Pca2_1 Hf<sub>0.5</sub>Zr<sub>0.5</sub>O<sub>2</sub> (101) slab in vacuum (8 cation layers), polar axis c, Hf and Zr in alternate planes, with 1 × (3 O replaced by 2 N) on each face per 37 Å² cell, faces named by its polarization as cut
functional: LDA on r2SCAN+rVV10 geometries
remark: not checked against measurements
polymorph energy of the bulk from which the slab was cut, measured from the monoclinic (P21/c) bulk: 43.3 meV per cation

unsupported (101) thin film of polar orthorhombic HfO<sub>2</sub> (space group Pmn21) with a thickness of 6 metal-atom layers, indexed on a 3.4 × 5.1 × 3.8 Å cell, 2 H<sub>2</sub>O adsorbed on each face per 26 Å² cell, faces labelled by the as-cut polarization
functional: one-shot HSE06 on r2SCAN+rVV10 orbitals and geometries
remark: not checked against measurements
polymorph energy of the bulk from which the slab was cut, measured from the monoclinic (P21/c) bulk: 136.2 meV per cation